[r²SCAN on HSE06 geometries] A-La2O3, Zr_La–O_i pair, charge state +2, total spin 1/2, approximate point group C1: net unpaired spin on all lanthanum atoms combined = -0.01 electrons, net unpaired spin on all oxygen atoms combined = 1.02 electrons, net unpaired spin on all zirconium atoms combined = -0.01 electrons
[DD-PBE0 on HSE06 geometries] 2H-AlN, Li_Al–Mg_Al pair, charge 0, spin 3/2, about Cs symmetry, nucleus: Al with 4 N at 1.87 to 1.89 Å, 5.0 Å from the atom with the most spin, mean of 2 alike (remark: the isotropic part lacks core polarization): isotropic ²⁷Al HFCC = -9.20 MHz, axial part b of the aluminum-27 hyperfine interaction (A∥ = A_iso + 2b) = 0.39 MHz
[r²SCAN+rVV10] lone Rh ad-atom on Al(100) (remark: this method missed its lab check on metal adatoms; the adatom is metastable, as it's lower once it enters or rearranges the surface; the adatom is partly embedded, or the surface buckles under it): energy of adsorption from the free atom (negative for stable adsorption) = -7.116 eV
[PBEsol ΔSCF on r²SCAN+rVV10 geometries] adsorbate-free W(110), surface W atom (bonded to 10 W, and to Cl of the adsorbate; level with the adsorbate-free surface's top heavy atom; one of 4 alike) beside the adsorbed product of the step BCl3 → BCl2* + Cl*, θ = 0.88 nm⁻² (remark: its lab check passed, but had no case like this; the product may have lower forms): W 4f7/2 core-level binding energy relative to E_F (calibrated against one experimental peak) = 31.25 eV, W 4f7/2 CLS relative to the substrate component = -0.14 eV
[PBEsol] α-cristobalite SiO2(101) slab bearing 4.9 single silanols (≡Si-OH) per square nanometer of surface, band of the O-H stretch of OH bonded to Hf (the 3rd highest in wavenumber of 3 such; one mode per cell) at the reacting site before the step Hf-O-H* + Ti(OMe)4 → Hf-O-Ti(OMe)3* + MeOH (earlier: HfCl4 binds at O-H and loses Cl as HCl, then H2O replaces the grafted group's Cl with OH, releasing HCl (three times)), A_cell = 1.6 nm² (remark: not checked against measurements; rough, from few k-points): IR intensity per cell summed over both in-plane directions = 53 km/mol
[LAK on r²SCAN geometries] amorphous oxide of Ga and Zn in the atomic ratio 1:5, H atom (of a hydroxyl; nearest O at 0.993 and 1.83 Å; its O has Ga at 1.93 Å (which has 4 O), Zn at 2.13 Å (4 O), Zn at 2.19 Å (4 O)) at interstitial H (charge +1; as a hydroxyl; nearest metals Zn at 2.4 Å, Ga at 2.5 Å, Zn at 2.6 Å, Ga at 2.6 Å and Zn at 2.8 Å) (remark: such values missed their lab check, which had only other elements; a learned potential made the glass): ²H C_Q = 0.214 MHz, asymmetry parameter of the nuclear quadrupole interaction = 0.04
[DD-r²SCAN] α-Al2O3 in R-3c, #167, Ca_Al–Y_Al pair, energetically preferred configuration in each charge state (remark: not checked against measurements): Ω_rel at q = 0 = 24.3 Å^3
[optB86b-vdW on r²SCAN geometries] Ta2N in P-31m, #162, point defect Cr_Ta (remark: not checked against measurements): defect formation energy of dissolved Cr, chemical potentials fixed by bulk Cr and bulk Ta = 1.45 eV